Calculated properties

Formula & Case & Method & Remark & Result \\
\hline
W(110) + 3.5 Cl nm⁻² (terrace) & etch step *WCl3 + *Cl → WCl4(g) (the W is an adatom, and takes Cl from the terrace), A = 1.13 nm² per surface cell & r²SCAN+rVV10 & the open-shell product is less sure & ZPE correction to ΔEr to the separated products -0.05 eV \\
otherwise bare Si(001)-(2×1) with one Ge atom immediately beneath the site & reaction BH2* → BH* + H* (decomposition of an adsorbed fragment; the group's H moves to a surface Si atom that is three or more bonds from its site, and its B atom bonds to a surface Si atom that is two bonds from its site) at the two atoms of one dimer (Si-BH2 and Si-H), lateral cell area of 2.36 nm² & r²SCAN+rVV10 & the path was followed in a higher electronic state; the surface rearranged as it relaxed & zero-point energy correction to the reaction energy 0.01 eV \\
(2×1)-reconstructed Si(100) carrying one F on every dimer atom & etch step (*Ge)2SiF2 + F(g) → (*Ge)SiF3 + *Ge• (F• breaking the Si-Ge back bond, from the Si side; once the site has reacted with 1 F2; Ge in place of three of the site's Si neighbours), A = 1.18 nm² per surface cell & r²SCAN+rVV10 & the path was followed in a higher electronic state & ZPE(product) − ZPE(separated reactants) 0.07 eV \\
clean Ru(101̄0) & etch step ClF3(g) → Cl (on 2 Ru) + F (on 1 Ru) + 2 F (each on 2 Ru) (ClF3 breaking its Cl-F bond), A = 0.92 nm² per surface cell & r²SCAN+rVV10 & r2SCAN+rVV10's magnetism here may be an artefact & ZPE(product) − ZPE(separated reactants) -0.02 eV \\
ZnCl₂(100) (δ polymorph) & ligand transfer Cl* + H(Me2amd) → Me2amd* + HCl (Me2amd = N,N'-dimethylacetamidinate), which hands Me2amd to a top Zn atom (originally bonded to 4 Cl), A = 1.82 nm² per surface cell & r²SCAN+rVV10 & other bonds change too; the product has a lower form & zero-point vibrational energy correction to the overall reaction energy, separated reactants to separated products -0.16 eV \\
bare amorphous HfO2 & etch step *HfBr2 + HBr(g) → *HfBr2-Br + H (on 1 O) (HBr splitting its H-Br bond; once the site has reacted with 2 HBr), 1.19 nm² cell & r²SCAN+rVV10 & one patch of a glass that a learned potential made; other bonds change too; the product isn't quite the equation's & ZPE(product) − ZPE(separated reactants) 0.15 eV \\
NiAl(110) bearing 1.1 Cl per nm² on the terrace & etch step *Ni + *Cl → NiCl(g) (the Ni is an adatom, and takes Cl from the terrace), A = 0.92 nm² per surface cell & r²SCAN+rVV10 & another form of the site takes a further ligand with no barrier; the open-shell product is less sure & ZPE correction to ΔEr to the separated products -0.04 eV \\
unpassivated IrO₂(110) surface & etch step *Ir + *OH + HCl(g) → *Ir-Cl + H2O(g) (HCl turning OH into H2O; once the site has reacted with 1 HCl), A = 1.20 nm² per surface cell & r²SCAN+rVV10 & - & zero-point vibrational energy correction to the overall reaction energy, separated reactants to separated products 0.00 eV \\
H-covered pseudomorphic Si₀.₇₅Ge₀.₂₅(001)-2×1 with the in-plane lattice of Si, film strain −1.0% & reaction BH3(g) + H* → BH2* + H2(g) (exchange with a surface group; the two bonds swap partners) at a surface Si atom, lateral cell area of 2.36 nm² & r²SCAN+rVV10 & one random arrangement of the alloy; other bonds change too & zero-point vibrational energy (ZPVE) correction to the reaction energy between separated reactants and separated products -0.09 eV \\
amorphous SiO2 with 4.1 OH per nm² & reaction O-H* + (O)2InMe* → (O)3In* + CH4 (later ligand exchange; following O-H* + InMe3 → O-InMe2* + CH4 and then O-H* + O-InMe2* → (O)2InMe* + CH4; the grafted In is bonded to two O of the surface), 1.45 nm² cell & r²SCAN+rVV10 & may be largely strain; one patch of a glass that a learned potential made & ZPE correction to the reaction energy, with separated products as the final state -0.05 eV \\
unpassivated ZrN(100) surface & etch step HCl(g) → Cl (on 1 Zr) + H (on 1 N) (HCl splitting its H-Cl bond, starting over Zr and N), A = 1.36 nm² per surface cell & r²SCAN+rVV10 & - & ZPE(product) − ZPE(separated reactants) 0.12 eV \\
a-GeS₂ & reaction Ge-S + HF → Ge-F + H-S of one molecule with one Ge-S bond, one site picked for a low-lying product, d(Ge–S) = 2.14 Å, ∠Ge–S–Ge = 100°, attacked Ge bound to 3 S, leaving S to 2 Ge & r²SCAN+rVV10 & a learned potential made the glass; the molecule splits at another bond first; the attacked bond doesn't fully break & ZPE correction to the reaction energy (from the gas-phase molecule and pristine glass) 0.02 eV \\
amorphous InGaZnO₄ at zero adsorbate coverage & etch step *Zn + *OH + HBr(g) → *Zn-Br + H2O(g) (HBr turning OH into H2O, with its Br going to Zn; once the site has reacted with 1 HBr), A = 1.16 nm² per surface cell & r²SCAN+rVV10 & one patch of a glass that a learned potential made & zero-point vibrational energy correction to the overall reaction energy, separated reactants to separated products 0.05 eV \\
Mo(110) + 3.6 Cl nm⁻² (terrace) & etch step *MoO2 + *Cl → MoO2Cl(g) (the Mo is an adatom, and takes Cl from the terrace), A = 1.12 nm² per surface cell & r²SCAN+rVV10 & the open-shell product is less sure & ZPE correction to ΔEr to the separated products -0.02 eV \\
CH₂-bridged OSG (SiCOH) with CH₂ at 25% of the bridging sites (modeled as Si₃₂C₁₆O₄₈H₃₂) & reaction Si-O + NH3 → Si-NH2 + H-O of one molecule with one Si-O bond, for one representative 1.64 Å Si–O bond, attacked Si coordinated by 2 O and 2 C, leaving O by 2 Si, Si–O–Si angle 131° & r²SCAN+rVV10 & the glass is a bond-switching model; other bonds change too & ZPE correction to the reaction energy (from the gas-phase molecule and pristine glass) 0.12 eV \\
a-Zn₂SiO₄ & reaction Si-O + HF → Si-F + H-O of one molecule with one Si-O bond, at one 1.65 Å bond selected for low product energy, attacked Si coordinated by 4 O, leaving O by 1 Si and 2 Zn, its other bonds at 119° and 123° to the breaking bond & r²SCAN+rVV10 & a learned potential made the glass; other bonds change too; the molecule splits at another bond first & ZPE correction to the reaction energy (from the gas-phase molecule and pristine glass) 0.10 eV \\
H-covered Si(001)-2×1 & reaction Cl(g) + H* → HCl(g) (abstraction by a radical) at a surface Si atom, 2.36 nm² cell & r²SCAN+rVV10 & the path is probably at a poor site & zero-point vibrational energy (ZPVE) correction to the reaction energy between separated reactants and separated products -0.03 eV \\
Cu(111) + 4.6 F nm⁻² (terrace) & etch step *CuF + *F → CuF2(g) (the Cu is an adatom, and takes F from the terrace), A = 0.88 nm² per surface cell & r²SCAN+rVV10 & the open-shell product is less sure & ZPE correction to ΔEr to the separated products -0.01 eV \\
a-CaMgSi₂O₆ & reaction Mg-O + H2O → Mg-OH + H-O of one molecule with one Mg-O bond, at one 2.1 Å bond picked for a low transition state, with the attacked Mg bonded to 4 O, and the leaving O to 1 Si, 1 Mg and 2 Ca at angles of 92°, 97° and 110° to the bond & r²SCAN+rVV10 & a learned potential made the glass; other bonds change too; the molecule falls apart with next to no barrier; includes a lasting rearrangement of the glass & ZPE correction to the reaction energy (from the gas-phase molecule and pristine glass) 0.09 eV \\
amorphous Al2O3 with 7.2 F per nm² & etch step *AlF + HCl(g) → *AlF-Cl + H (on 1 O) (HCl splitting its H-Cl bond), at a site with one Al that starts bonded to F at 1.78, O at 1.80, O at 1.88, O at 1.88 and O at 1.88 Å, 1.11 nm² cell & r²SCAN+rVV10 & a surface atom is also pulled from its site; one patch of a glass that a learned potential made; one site of one small amorphous model; the surface is metastable, as it has a lower form & ZPE(product) − ZPE(separated reactants) 0.13 eV \\
a-Si₂N₂O with coverages of 1.7 nm⁻² for NH₂, 3.4 nm⁻² for OH and 3.4 nm⁻² for NH & etch step (*NH)2(*O)Si(OH) + HF(g) + H2O(g) → (*NH)(*O)SiF(OH) + *NH2 + H2O(g) (HF breaking the Si-N back bond, with H2O as the proton's relay), Si site with initial bond lengths Si-O 1.62, 1.66 Å and Si-N 1.70, 1.73 Å, breaking the 1.73 Å bond, 1.18 nm² cell & r²SCAN+rVV10 & its edge-sharing tetrahedra may be unusually reactive; one patch of a glass that a learned potential made; one site of one small amorphous model; the surface is metastable, as it has a lower form & zero-point contribution to ΔE_rxn from separated reactants to separated products 0.10 eV \\
clean (001) surface of silicon with 2×1 periodicity & reaction BH3(g) → BH2* + H* (dissociative adsorption; BH2 goes to the Sb atom and H to the Si atom) at the two atoms of one dimer (bare Si and bare Sb), lateral cell area of 2.36 nm² & r²SCAN+rVV10 & other bonds change too & ZPE contribution to the overall reaction energy, from the separated reactants to the product 0.07 eV \\
Si₃N₄ (amorphous, surface F: 4.3 nm⁻², surface NH: 4.3 nm⁻²) & etch step (*N)SiF3 + HF(g) → *NH + SiF4(g) (HF breaking the last Si-N back bond; once the site has reacted with 2 HF), at the silicon atom originally bound to fluorine at 1.57, 1.58 and 1.58 Å and to nitrogen at 1.67 Å, with the 1.67 Å bond being cleaved, 1.16 nm² slab model & r²SCAN+rVV10 & its edge-sharing tetrahedra may be unusually reactive; one patch of a glass that a learned potential made; one site of one small amorphous model; the surface is metastable, as it has a lower form & zero-point contribution to ΔE_rxn from separated reactants to separated products 0.08 eV \\
Nb(110) + 3.3 F nm⁻² (terrace) & etch step *NbF4 + *F → NbF5(g) (the Nb is an adatom, and takes F from the terrace), A = 1.23 nm² per surface cell & r²SCAN+rVV10 & - & ZPE correction to ΔEr to the separated products -0.01 eV \\